Formula  Space group  System  Theory  Remark  E<sub>int</sub> of the pair (< 0 for attraction) [eV]
Ca4Ta4SO13  Pmm2  middle pair  LDA  doubtful: it includes the strain energy of another functional's geometry  -2.159
Mo1 N16 Pt7  P1, no. 1  dopants on nearby sites  BEEF-vdW  doubtful: it includes the strain energy of another functional's geometry  -0.407
Ge2 Na2 O6 S1 Zr1  P1, no. 1  far configuration  r2SCAN  doubtful: the reference from which the result counts may be unsound  0.558
Ca2 Cl1 Ge2 Hf2 O9  P1, no. 1  dopants on nearby sites  rev-vdW-DF2  doubtful: it includes the strain energy of another functional's geometry  -2.878
Y4Ru6SiGe9  P1  middle pair  AM05  doubtful: it includes the strain energy of another functional's geometry  0.013
Al4 Mg2 O11 S1 Ti2  P1, no. 1  dopants on nearby sites  r2SCAN+rVV10  doubtful: the reference from which the result counts may be unsound  -0.816
Cu4 S5 Se2 Sn2 Te1 Zn2  P1, no. 1  far configuration  r2SCAN+D3(BJ)-ATM  -  -0.125
Cl1 Mo3 S7 Zr1  P1, no. 1  dopants on nearby sites  PET-OMAD-S (machine-learned potential)  doubtful: it includes the strain energy of another functional's geometry  0.493
Al8 Cd1 Mn3 Si1  P1, no. 1  dopants on nearby sites  MACE-MPA-0 (machine-learned potential)  -  0.136
Cd1 In7 Se8  Pm, no. 6  middle dopant pair  rVV10  -  0.146
As1 Hf2 P7 Zr6  Fmm2, no. 42  dopants on nearby sites  SCAN+rVV10  doubtful: it includes the strain energy of another functional's geometry  -0.002
P1 Pd6 S7 Y2  I222, no. 23  middle dopant pair  PBEsol  doubtful  0.068
Al1 B17 Nb9  C2/m, no. 12  far configuration  SevenNet-0 (machine-learned potential)  -  -0.661
Al27 Ir8 Ta1  R3m, no. 160  far configuration  HSE06  doubtful: it includes the strain energy of another functional's geometry  0.657
As2 Au2 C4 Ta1 Zr7  P3m1, no. 156  middle dopant pair  OFR2  doubtful: it includes the strain energy of another functional's geometry  0.029
As7 Cu6 Pb1 Pt2 Sr4  Cm, no. 8  middle dopant pair  HSE06  doubtful: it includes the strain energy of another functional's geometry  -0.028
Ga3 In9 Sb1 Se11  P3, no. 143  far configuration  r2SCAN+D3(BJ)  -  -0.279
Mg8 P1 Se7  Imma, no. 74  middle dopant pair  PBEsol+D3(BJ)  doubtful: it includes the strain energy of another functional's geometry  -0.048
K9Ba9Sb8Te  P1  middle pair  r2SCAN  -  0.118
O8 Sr7 Ta1  Fmm2, no. 42  dopants on nearby sites  r2SCAN  doubtful: it includes the strain energy of another functional's geometry  -1.512
C1 Nb4 O8 Sr2 Ta1  C2, no. 5  far configuration  MS-PBEl  doubtful: it includes the strain energy of another functional's geometry  0.193
Ga9 S3 Se5 Te1  P3, no. 143  far configuration  BEEF-vdW  doubtful: it includes the strain energy of another functional's geometry  -0.098
Al4 Pt11 Sn1  P4/mmm, no. 123  middle dopant pair  SevenNet-l3i5 (machine-learned potential)  -  0.477
Mg5 Ni1 P1 Rh5  C2/m, no. 12  middle dopant pair  HSE06  doubtful: it includes the strain energy of another functional's geometry  -0.020